First-principles data

r²SCAN predicts that Zr6PdZn (Pm-3) has a reflectance (λ = 450 nm) of 61 %, a reflectance (λ = 550 nm) of 67 %, a reflectance (λ = 633 nm) of 71 % and a reflectance (λ = 650 nm) of 71 %.